Computed values

| crystal | space group | system | theory | remark | result |
|---|---|---|---|---|---|
| Al | #225 | step edge parallel to [010] between (100) terraces, unreconstructed monatomic step, vicinal (701) surface, terrace width 14.1 Å, Al atom with coordination number 9 (cutoff 3.41 Å) | PBEsol | - | outward displacement from the bulk position normal to the vicinal surface 0.13 angstrom; average change from bulk in the lengths of bonds to neighboring atoms 0.9 % |
| bare TiN(100) surface | - | reaction [C6H5N]H* + Ru(EtCp)(dmpd) → [C6H5N]Ru(EtCp)* + Hdmpd (Ru(EtCp)(dmpd) = (2,4-dimethylpentadienyl)(ethylcyclopentadienyl)ruthenium) at a full inhibitor layer of aniline (bound by aniline → C6H6N* + ½ H2; 4.5 per nm²), surface cell area 1.78 nm², p = 10 Pa | transition-state theory on optB88-vdW//r²SCAN+rVV10 | not checked against measurements; from a constrained structure, not a true saddle; its electronic state is in doubt; with estimated vibrations | decadic logarithm of the rate coefficient in s⁻¹ for reaction out of the adsorbed state at 250 °C -54.4 |
| NiZnSb | F-43m | - | HSE06 | not checked against measurements | spin-summed Fermi surface area 31.0 Å⁻²; ⟨vF⟩ 11.2 ×10⁵ m/s; g(EF), electronic density of states per atom at the Fermi level 0.296 states/(eV atom) |
| Sr2TiO4 (Ruddlesden-Popper) | - | pseudomorphic (001) layer, in-plane strain εxx = εyy = -1%, I4/mmm, indexed on the ideal RP cell with b ≥ a | PBEsol | not checked against measurements | lattice parameter a 3.833 angstrom; unit cell parameter b 3.833 angstrom; unit-cell dimension c 12.583 angstrom; Vf.u. 92.45 Å3; avg. ∠M–X–M (X = anion linking MX₆ octahedra) 180.0 ° |
| α-quartz SiO2 | P3221 | As on Si's site next to a vacancy of Si, charge 0, spin 1/2, about C1 symmetry, nucleus: Si with 4 O at 1.60 to 1.62 Å, 3.6 Å from the atom with the most spin | DD-PBE0 on HSE06 geometries | - | site spin magnetisation (Voronoi-cell integration) 0.000 electrons |
| the reaction cyclo[C(CHCH3)CHCHCHCH]* + O* → cyclo[C(CHCH2)CHCHCHCH]* + OH* on Mo(110) | - | - | harmonic transition-state theory on optB88-vdW//rev-vdW-DF2 | the same calculation in rev-vdW-DF2 missed its lab check on barriers | log10(kf/s⁻¹) at 200 °C, per site at unit coverages 1.5; log10(kf/s⁻¹) at 300 °C, per site at unit coverages 3.5; log10(kf/s⁻¹) at 400 °C, per site at unit coverages 4.9; common logarithm of the rate constant of the back reaction in s⁻¹ per site, at 300 °C and unit coverages 7.2 |
| gaseous Fe(OAc)2 | - | name: bis(acetato)iron | ωB97X-D3(BJ) | - | center–ligand internuclear distance R(Fe–O) 2.067 angstrom; smallest angle between two Fe–O bonds at the same Fe atom 64 °; ∠(O–Fe–O)_max 136 ° |
| β-Si3N4(0001) with mixed NH2 (6.0 per nm²) and NH (6.0 per nm²) termination | - | reaction N-SiH(NMe2)2* + NH3 → N-SiH(NH2)(NMe2)* + HNMe2 (co-reactant's ligand exchange; following N-H* + SiH(NMe2)3 → N-SiH(NMe2)2* + HNMe2; the grafted Si is bonded to one NH of the surface), 1.50 nm² surface cell | r²SCAN+rVV10 | - | zero-point vibrational energy (ZPVE) correction to the barrier height, measured from the adsorbed state -0.06 eV; ΔZPE of the transition state relative to the separated reactants 0.01 eV; change in zero-point energy on adsorption, before reaction 0.07 eV; zero-point energy correction to the reaction energy from the separated reactants to the separated products 0.06 eV |
| one adsorbed Ga atom on the bare (10-10) surface of GaN | - | - | HSE06+D3(BJ)//r²SCAN+rVV10 | the same calculation in r2SCAN+rVV10 missed its lab check on metal adatoms; D3's coefficients switch near this geometry | energy change on adsorbing an isolated atom on the surface (negative if bound) -2.461 eV |
| amorphous Al2O3 between W(110) electrodes with 6.2 more O per nm² | - | W atom (bonded to 2 O at 2.14 to 2.41 Å, 1 Al at 2.62 Å and 7 W at 2.63 to 3.18 Å; in the electrode's outer plane) in a stack | r²SCAN ΔSCF | atoms' shifts narrowly missed their lab check; one small model of the interface; the stack has a lower, rebuilt form | Fermi-level-referenced W 4f7/2 binding energy (calibrated with one measured line) 31.23 eV; W 4f BE shift vs. the electrode-interior average 0.12 eV |
| (401) AlRu surface | #221 | unreconstructed, vicinal to Al-ended (100), lowest-energy edge termination in PBEsol at midway chemical potentials, whose least coordinated atom is Al with 6 neighbours, with 0.5 more Al atoms per period than the crystal and its terraces would have | PBEsol | not checked against measurements | surface energy σ (chemical potentials midway between the pure elements' limits) 1.75 J m-2 |
| reconstructed, F-bearing fluorinated monoclinic ZrO2(-111) after substitution of F for O (3.0 O sites per nm², 2 F per site) | - | removal of one surface atom as ZrF4(g), 1.33 nm² surface cell | RPBE//r²SCAN+rVV10 | not checked against measurements; a rebuilt layer, which a real surface needn't reach; an upper bound | minimum removal energy over the sites sampled, any ligands coming from the surface 0.13 eV |
| the gas-phase reaction Al(NMe2)2(OH) → Al(NMe2)(OH) + NMe2 | - | - | ωB97M-V//PBE0-D3(BJ) in PySCF | not checked against measurements | reaction enthalpy for bond cleavage at 298 K 386.3 kJ mol⁻¹ |
| H-saturated Si(100)-2×1 (two H per dimer, one on each Si) | - | band of the symmetric C-H stretch of CH3 bonded to C (one mode per cell) at the reacting site after the step Si-H* + Hf(NEtMe)4 → Si-NEtMe* + HfH(NEtMe)3, cell area 1.2 nm² | r²SCAN+rVV10 | the product may have lower forms | average length of the bonds undergoing the stretching vibration 1.093 angstrom; bond-projected interatomic force constant in Cartesian coordinates 29.9 eV/Å² |
| wurtzite GaN alloyed with Lu at 33.3% of the cation sites | - | single-domain (0001) epitaxial film, 0% biaxial strain, alloy modeled by one Ga32Lu16N48 SQS | r²SCAN | the same calculation in r2SCAN+rVV10 missed its lab check | clamped-film piezoelectric coefficient d33,f along the film normal 7.40 pm/V |
| dissociative electron attachment to gas-phase Zr(SiH3)Cl3 producing ZrCl3⁻ and SiH3 | - | - | r²SCAN-D4//ωB97X-D3(BJ) | not checked against measurements; a ground state's spin is unsure | Eth (thermochemical, 0 K) 0.94 eV |
| Cu(NH3)6²⁺ (aq) | - | octahedral, spin multiplicity 2 | B3LYP-D4/C-PCM with no outer waters | - | shortest bond length from Cu to ammonia 2.079 Å; longest bond length from Cu to ammonia 2.483 Å |
| gas-phase ion-pair formation e⁻ + Se(NH2)(OiPr) → Se(NH2)⁻ + OiPr⁺ (rearranged) + e⁻ | - | - | B2GP-PLYP-D3(BJ)//ωB97X-D3(BJ) | not checked against measurements | Eth (thermochemical, 0 K) 6.60 eV |
| In-Ga-Zn oxide (amorphous, 1:2:1 metal atomic ratio) | - | O vacancy holding one H (charge 0; as H on metal; the missing O was bonded to 1 In and 2 Zn; nearest metals Zn at 1.8 Å, Zn at 1.8 Å, In at 2.6 Å, Ga at 3.3 Å and Ga at 3.7 Å) | HSE06 on r²SCAN geometries | not checked against measurements; a learned potential made the glass; this form is never the stable one in HSE06 | standard deviation of the complete electron paramagnetic resonance line shape from hyperfine coupling to indium, gallium and hydrogen nuclei 861.8 mT; standard deviation σ of the entire In, Ga and H hyperfine pattern in ESR after removing the nucleus with the largest contribution 7.3 mT; unpaired-spin participation ratio relative to the cell size (about 170 atoms) 0.023 |
| gaseous Hf(OH)Cl3 | - | - | ωB97X-D3(BJ) | - | dipole moment μ 2.94 D |
| bulk HfF4 | C2/c | etch reaction HfF4(s) + 4 CH3OH(g) → Hf(OCH3)4(g) + 4 HF(g) | RPBE//r²SCAN+rVV10 | only r2SCAN+rVV10 has a lab check's verdict | ΔE_rxn per atom removed (overall reaction) 2.59 eV |
| Si3N4 capped with SiO2 | - | Si atom (bonded to 4 O at 1.58 to 1.75 Å; 2.6 Å from the defect's centre; 1.2 Å into the amorphous SiO2 from the interface) at an O vacancy (charge +2; 2.7 Å into the amorphous SiO2 from the interface) in a stack | HSE06 | one small model of the interface | ground-state Si partial charge from intrinsic atomic orbitals 1.85 e |
| c-In2O3 | - | Se_O defect, charge 0, atom: O with 4 In at 2.14 to 2.28 Å, 2.8 Å from the defect | r²SCAN | - | ground-state Bader charge of O -1.28 e; change in O Bader charge relative to the perfect crystal 0.01 e |
| clean ruthenium (0001) surface | - | (cyclopentadienyl)tris(dimethylamido)hafnium adsorbed on a full inhibitor layer of bis(dimethylamino)dimethylsilane (bound by SiMe2(NMe2)2 → SiC6H17N2* + ½ H2; 1.9 per nm²), less one molecule per cell,, 1.57 nm² supercell | rev-vdW-DF2//r²SCAN+rVV10 | not checked against measurements | non-dissociative adsorption energy (negative if bound) -1.47 eV |
| reactant-side complex (gas-phase protolysis, TaF5 + N2H4 → Ta(NH2NH)F4 + HF) | - | singlet state | ωB97X-D3(BJ) | - | distance between the Ta and F atoms whose bond is broken in the reaction 1.90 angstrom; Ta-F MBO (bond broken on reaction) 0.97; distance between the H and N atoms whose bond is broken in the reaction 1.02 angstrom; H-N MBO (bond broken on reaction) 0.98; Ta–N separation for the bond created by the reaction 2.30 angstrom; MBO of the Ta–N bond that forms in the reaction 0.51 |
| OH-terminated amorphous HfO2 (6.7 OH nm⁻²) | - | C atom (bonded to 3 H and Al, and to Hf of the surface) of intact adsorbed AlMe3, coverage = 0.84/nm2 | r²SCAN ΔSCF on r²SCAN+rVV10 geometries | not checked against measurements; one small patch, and a learned potential made the glass; a bond of the surface opens | ΔBE(C 1s) vs. C bonded to 3 H and Al in AlMe3(g) -1.10 eV; initial-state contribution to ΔEB(C 1s), referenced to the C site with one Al and 3 H neighbors in Al(CH3)3(g) 0.15 eV; final-state (screening) part of the C 1s shift (relative to C bonded to 3 H and Al in gaseous AlMe3) -1.25 eV |
| In-Ga-Zn oxide (amorphous, 3:1:1 metal atomic ratio) | - | Zn atom (bonded to 4 O at 1.94 to 2.11 Å), pristine, quenched model 4 | LAK on r²SCAN geometries | such values missed their lab check; a learned potential made the glass | ⁶⁷Zn C_Q 21.3 MHz |
| gas-phase dissociative electron attachment e⁻ + InCl(OtBu) → In(OtBu)⁻ + Cl | - | - | r²SCAN-D4//ωB97X-D3(BJ) | not checked against measurements | Eth (thermochemical, 0 K) 1.97 eV |
| H-terminated Ge(001)-(2×1) | - | reaction SiH2Cl2(g) + H* → SiH2Cl* + HCl(g) (exchange with a surface group; the two bonds swap partners) at a surface Ge atom, 2.56 nm² surface cell | RPBE//r²SCAN+rVV10 | not checked against measurements | Ea (relative to the adsorbed state) 1.83 eV; ETS relative to separated reactants 2.10 eV; reverse activation barrier measured from the adsorbed final state 1.14 eV; effective energy barrier including the desorption step (largest climb from any state to any later state) 2.10 eV |
| gaseous CoOF2 | - | name: difluorooxocobalt | B2GP-PLYP-D3(BJ)//ωB97X-D3(BJ) | - | ΔE_elec(sextet − quartet) 1.40 eV |
| wurtzite GaN alloyed with B at 8.33% of the cation sites | - | (0001) film, equibiaxial strain +2%, one SQS realization, cell contents Ga44B4N48 | r²SCAN | the same calculation in r2SCAN+rVV10 missed its lab check | electronic dielectric constant in the basal plane 5.55; ε∞,∥ 5.55 |
| bare MgO(100) | - | Hf atom (bonded to 4 Cl, and to O of the surface) of intact adsorbed HfCl4, coverage 0.71 per nm² | HSE06 ΔSCF on r²SCAN+rVV10 geometries | not checked against measurements; a bond of the surface opens; less sure, as electrons probably drifted into a level that the hole pulls down; less sure for a transition metal in a compound | Hf 4f7/2 binding energy shift relative to Hf bonded to 4 Cl in gas-phase HfCl4 -2.48 eV |